methylated amorphous SiO₂ with 2.8 × 10¹⁴ Si-CH₃/cm² and 1.4 × 10¹⁴ OH/cm² (SiOCH model), reaction O-H* + Ru(acac)3 → O-Ru(acac)2* + Hacac (Ru(acac)3 = tris(acetylacetonato)ruthenium) at a full inhibitor layer of bis(dimethylamino)dimethylsilane (bound by SiMe2(NMe2)2 + H* → SiC4H12N* + C2H7N; 0.7 per nm²), cell footprint 1.45 nm²
functional: HSE06-D3(BJ)//r²SCAN+rVV10
remark: not checked against measurements; crowded by its periodic images; one patch of a glass that a learned potential made; the slab may have a lower form
activation barrier from the adsorbed state: 2.68 eV

interstitial O in amorphous In-Ga-Zn-O with an In:Ga:Zn atomic ratio of 4:2:3, mean of the values at the individual sites
functional: r2SCAN meta-GGA
remark: a learned potential made the glass; not checked against measurements, and a related check on crystals missed; the RPA puts such levels lower in energy
charge-state transition level (0/2-) under the CBM: 0.63 eV

an isolated pair of neutral Ca and Bi atoms, lowest electronic state found, relative to the separate atoms
functional: scalar-relativistic MP2
remark: not checked against measurements
potential energy of interaction with the atoms 0.4 Å apart: 4399.9 eV
potential energy of interaction with the atoms 0.45 Å apart: 3125.1 eV
potential energy of interaction with the atoms 0.5 Å apart: 2288.8 eV
potential energy of interaction with the atoms 0.6 Å apart: 1305.6 eV
potential energy of interaction with the atoms 0.7 Å apart: 770.4 eV
potential energy of interaction with the atoms 0.8 Å apart: 474.4 eV

monoclinic (P21/c) ZrO2 with Sn on 3.12% of the cation sites and uncompensated vacancies on 3.12% of the O sites, stress-free, one quasi-random Zr31SnO62 cell
functional: DFT-LDA
remark: not checked against measurements
shortest edge length of the pseudo-cubic unit cell: 5.086 angstrom
intermediate-length cell edge in the pseudocubic setting: 5.160 angstrom
longest pseudocubic axis: 5.266 angstrom

surface decomposition of CH₃F* to CH₃* + F* on the Al termination of Al₃Ta(110)
functional: harmonic transition-state theory on r²SCAN+rVV10//rev-vdW-DF2
remark: the same calculation in rev-vdW-DF2 missed its lab check on barriers
log10 of the rate constant of the forward reaction in s⁻¹ at 200 °C: 8.1
log10 of the rate constant of the forward reaction in s⁻¹ at 300 °C: 8.9
log10 of the rate constant of the forward reaction in s⁻¹ at 400 °C: 9.6
log₁₀(k_−1/s⁻¹), reverse step, per site with θ = 1 for each reacting adsorbate, T = 300 °C: -10.8
log₁₀ of the surface reaction probability per collision from the gas phase at 300 °C: -3.1

monoclinic HfO2 (P21/c), interstitial Cr
functional: DD-RSH-CAM
remark: a lower state may be missing; this method missed its lab check on levels
0–0 transition energy for electron capture starting from charge state +3: 4.17 eV
E_rel (e⁻ capture at q = +3): 1.68 eV
avg. phonon energy (e⁻ capture at q = +3): 61 meV
lower bound on the Huang–Rhys factor S for electron capture in charge state +3: 27.4
classical CC-diagram barrier to nonradiative electron trapping by a defect of charge +3: 0.92 eV
free-to-bound emission peak (radiative electron capture, initial q = +3): 2.49 eV

Ga₂O₃ in the amorphous phase, Ga atom (bonded to 4 O; 3.91 Å from the defect) at an O vacancy holding one H (charge +1; as H on metal; the missing O was bonded to 3 Ga; nearest metals Ga at 1.7 Å, Ga at 1.9 Å, Ga at 2.1 Å, Ga at 3.3 Å and Ga at 3.4 Å)
functional: r2SCAN meta-GGA
remark: not checked against measurements; a learned potential made the glass; without the cell's charged background, about 0.2 eV higher per unit of positive charge; with the core hole its sign may differ
initial-state Ga 1s core-level binding energy shift relative to the Ga average in the defect-free film: 0.05 eV
change in the atom's initial-state Ga 1s binding energy on introducing the defect: 0.05 eV

aqueous [Ba(C2H4O7P2)(H2O)6]²⁻, distorted capped square antiprismatic, singlet, ligand bound by 3 phosphoryl O, protonated at alcohol O; ligand, in any protonation state: 1-hydroxyethane-1,1-diphosphonate
functional: B3LYP-D4/C-PCM with no outer waters
largest harmonic vibrational wave number ν̃: 3846 cm⁻¹

L12 Al3Sc (Pm-3m), Ni on Al's site
functional: r2SCAN meta-GGA
remark: not checked against measurements
P_min, lowest principal value of the elastic dipole tensor Pij (P > 0 for expansion): -4.7 eV
intermediate eigenvalue of the elastic dipole tensor (positive for lattice expansion): -2.7 eV
maximum eigenvalue of the elastic dipole tensor Pij (positive = expansive): -2.7 eV

sodium–chlorine neutral-atom pair in isolation, lowest state found, E(AB) − E(A) − E(B)
functional: scalar-relativistic r²SCAN
remark: not checked against measurements
potential energy of interaction with the atoms 0.125 Å apart: 9576.7 eV
potential energy of interaction with the atoms 0.15 Å apart: 7047.5 eV
potential energy of interaction with the atoms 0.2 Å apart: 4130.7 eV
potential energy of interaction with the atoms 0.25 Å apart: 2595.6 eV
potential energy of interaction with the atoms 0.3 Å apart: 1733.1 eV
potential energy of interaction with the atoms 0.35 Å apart: 1222.2 eV

gas-phase reaction CH2CHNH2 → CH2CH + NH2
functional: a collision-limit estimate on r²SCAN-D4//PBE0-D3(BJ) with Lindemann falloff
remark: not checked against measurements
log10(k_max / s⁻¹) at 300 °C in 100 Pa N₂, with k_max an upper bound on the rate constant: -18.9

SiH₂Cl₂ adsorbed on Cl-terminated Si(100)-(2×1) with one Cl per dimer atom, non-dissociative adsorption, θ = 0.85 nm⁻²
functional: r²SCAN+rVV10
E_def,surf: 0.00 eV
adsorbate preparation energy: 0.00 eV
ΔE_int of the deformed adsorbate and slab: -0.24 eV
Ec^nl contribution to E_ads: -0.17 eV
adsorption-induced change in zero-point energy: 0.01 eV
highest harmonic wavenumber of the adsorbate: 2285 cm⁻¹

InGaZnO₄ in the amorphous phase, In atom (bonded to 6 O; 3.35 Å from the defect) at an O vacancy holding one H (charge -1; as H on metal; the missing O was bonded to 2 Ga and 1 Zn; nearest metals Ga at 1.9 Å, Zn at 2.5 Å, Ga at 2.9 Å, Ga at 3.1 Å and In at 3.6 Å)
functional: HSE06 on r²SCAN geometries
remark: such values missed their lab check, which had only other elements; a learned potential made the glass; metals trap two of the electrons, and in HSE06 such forms are almost never as stable as charge +1; includes a lasting rearrangement of the glass
¹¹⁵In NMR quadrupolar coupling parameter C_Q: 222 MHz

cubic trimolybdenum silicide (Mo₃Si) (Pm3̄n), Mo self-interstitial
functional: RPBE
remark: not checked against measurements; its lowest form is Mo on Si's site plus Si interstitial
E_f,eff (300 °C, stoichiometric composition): 6.96 eV

amorphous mixed oxide of indium, gallium and zinc in the atomic proportions 3:1:1, O atom (neighbours In at 2.07 Å (which has 5 O), In at 2.11 Å (5 O), In at 2.12 Å (5 O)), quenched structure 2, no defects
functional: r²SCAN ΔSCF
remark: not checked against measurements; a learned potential made the glass
O 1s BE shift vs. mean O BE of the defect-free film: -0.43 eV

wurtzite GaN co-doped with Ca (16.7% of cation sites) and Ti (16.7% of cation sites), (0001) film, +2% biaxial strain, one Ga₃₂Ca₈Ti₈N₄₈ SQS, single-domain
functional: r²SCAN+rVV10
remark: this method missed its lab check
d33,eff of a clamped film along the film normal: 7.11 pm/V

W-doped stepped Ir(211) (one dopant atom on the Ir site 0.7 Å below the surface)
functional: RPBE on rescaled rev-vdW-DF2 geometries
remark: the same calculation in rev-vdW-DF2 missed its lab check on pure metals
substitution energy of W for Ir relative to bulk W and bulk Ir: -0.85 eV
energy of the impurity at this site relative to the same kind of site 4.6 Å deep (negative means more stable here): 0.20 eV

gaseous Se(OMe), name: methoxoselenium
functional: binary-encounter-Bethe (BEB) theory on Hartree-Fock orbitals with an ωB97M-V threshold
remark: not checked against measurements
electron-impact ionisation rate coefficient for Maxwellian electrons at kT = 2 eV: 3.1e-16 m³/s
electron-impact ionisation rate coefficient for Maxwellian electrons at kT = 3 eV: 2.1e-15 m³/s
electron-impact ionisation rate coefficient for Maxwellian electrons at kT = 5 eV: 1.2e-14 m³/s
electron-impact ionisation rate coefficient for Maxwellian electrons at kT = 10 eV: 5.9e-14 m³/s

gaseous Ru(acac), name: (acetylacetonato)ruthenium
functional: ωB97M-V//ωB97X-D3(BJ)
remark: a ground state's spin is unsure
change in cation energy upon geometry optimization from the neutral structure: -0.07 eV

polar orthorhombic (Pca21) HfO2 with Mg on 3.12% of the cation sites and compensating vacancies on 1.56% of the O sites, (001) film at +1% biaxial strain, one quasi-random Hf31MgO63 cell, uniform polarization reversal with oxygen crossing the cation planes, through Pbcm
functional: r²SCAN+rVV10
remark: not checked against measurements
energy barrier for polarization reversal: 162.9 meV per formula unit
energy difference between the reversed and initial states at fixed dopant positions: 0.0 meV per formula unit
Ps = ΔP/2 along the c axis: 67.9 μC/cm2

dissociative attachment process e + RhF₂(OH) → F⁻ + RhF(OH) in the gas phase
functional: B2GP-PLYP-D3(BJ)//ωB97X-D3(BJ)
remark: not checked against measurements
thermodynamic threshold energy at 0 K: -0.38 eV

amorphous AlN, one H2 molecule, at one cell's bottleneck, in a ring of 4 Al and 4 N atoms, centred 1.72 Å from the nearest atom of the undisturbed glass, closest contact H to N 1.65 Å
functional: rev-vdW-DF2 on r²SCAN+rVV10 geometries
remark: not checked against measurements; a learned potential made the glass; for the intact gas, which may also react with the glass
activation energy of permeability (peak of the lowest-barrier path across the glass, gas-phase reference): 2.90 eV
diffusion barrier (highest point on the lowest-barrier path through the glass, relative to the lowest-energy site): 2.21 eV

the aqueous oxidation of the Si-H bond of Si(SiH3)2(OH)-H (a cluster model of silicon) by H2O2, 3 further explicit waters, etchant at 1 mol/L, multistep oxidation
functional: PBE0-D3(BJ)/SMD//B3LYP-D4
remark: this method missed its lab check; the change with temperature is unreliable
log10 of the Eyring rate constant per bond (s⁻¹) at 80 °C and 1 M etchant: -5.0

clean Si(001)-(2×1) with one subsurface C atom just below the reaction site, reaction SiH3CH3(g) → SiH2CH3* + H* (dissociative adsorption) at the two atoms of one dimer (bare Si and bare Si), cell cross-section 2.36 nm² parallel to the surface
functional: HSE06-D3(BJ)//r²SCAN+rVV10
remark: r2SCAN+rVV10 missed its lab check on barriers
activation energy from the adsorbed state: 0.33 eV
saddle-point energy relative to the separated reactants: -0.44 eV
reverse barrier: 2.17 eV

Ti_Ni at the Σ3 (112)[11̄0] STGB in CsCl-type NiAl, most stable solute configuration, Γ = 1/0.80 atoms/nm²
functional: r2SCAN meta-GGA
r_min(Ti–Al) measured from the solute: 2.52 angstrom
r_min(Ti–Ni) measured from the solute: 2.72 angstrom
Bader charge on the Ti solute atom: 0.96 e
Hirshfeld-projected local moment on the Ti impurity atom: 0.00 Bohr magnetons
Ti solute Voronoi volume: 13.3 Å3

amorphous mixed oxide of indium, gallium and zinc in the atomic proportions 1:3:6, O atom (bonded to 1 Ga and 2 Zn at 1.81 to 1.94 Å), quenched structure 4, no defects
functional: HSE06 on r²SCAN geometries
remark: such values missed their lab check; a learned potential made the glass
C_Q (e²qQ/h) of ¹⁷O: 4.18 MHz

dissociative attachment process e + AlH(PH₃) → H⁻ + Al(PH₃) in the gas phase
functional: ωB97M-V//ωB97X-D3(BJ)
remark: not checked against measurements
thermodynamic threshold energy at 0 K: 2.31 eV

mercury–lead neutral-atom pair in isolation, lowest-energy state found, classical scattering from the repulsive branch, Pb incident on Hg at rest, as a function of laboratory energy
functional: scalar-relativistic r²SCAN
remark: not checked against measurements
nuclear stopping cross-section εn at an incident energy of 203 eV: 642 eV Å²
nuclear stopping cross-section εn at an incident energy of 610 eV: 1290 eV Å²
nuclear stopping cross-section εn at an incident energy of 2033 eV: 2520 eV Å²
nuclear stopping cross-section εn at an incident energy of 6099 eV: 4350 eV Å²

thermal ALD of Ru on Ru(0001) from Ru(EtCp)(dmpd), then O3, then H2, doses: 10 Pa for 2 s then 100 Pa for 10 s then 100 Pa for 10 s, with 5 s purges, dmpd: 2,4-dimethylpentadienyl
functional: a mean-field microkinetic model on r²SCAN+rVV10//rev-vdW-DF2 (worse than guessing on published processes)
remark: this model missed its lab check; the model has no sink for the precursor's carbon, so any that stays limits growth; self-limited growth
net Ru GPC at 300 °C: 1.4 atoms/nm²
net Ru GPC at 400 °C: 1.3 atoms/nm²

the gas-phase ion-pair formation e⁻ + MnH(CO)4 → Mn(CO)4⁺ + H⁻ + e⁻
functional: B2GP-PLYP-D3(BJ)//ωB97X-D3(BJ)
remark: not checked against measurements; a ground state's spin is unsure
thermodynamic threshold energy at 0 K: 10.25 eV

isolated Sn atom on defective free-standing ML 1T-ZrS₂ (one V_S, upper S sublayer)
functional: r²SCAN+rVV10
remark: this method missed its lab check
binding strength at the deepest site, measured from the isolated atom (positive if bound): 3.03 eV
ETS (through-sheet penetration, free atom = 0): 0.45 eV
relative energy of the deepest site (zero: Sn atom in its bulk): 0.36 eV
relative energy of the pass-through transition state (zero: Sn atom in its bulk): 3.84 eV
energy at the most stable site relative to an adatom on the pristine sheet: -0.58 eV
energy difference between the penetration transition state and an adatom on the pristine sheet, positive if the transition state is higher: 2.90 eV

cleavage of the Si-O bond in the hydrogen silsesquioxane model cluster SiH₂(OSiH₃)-OSiH₃ by aqueous OH⁻, associative pathway, 3 additional explicit waters, etchant concentration 1 mol/L
functional: LC-ωPBE-D3(BJ)/SMD//B3LYP-D4
remark: this method missed its lab check; the change with temperature is unreliable
log10 of the Eyring rate constant per bond (s⁻¹) at 80 °C and 1 M etchant: 4.8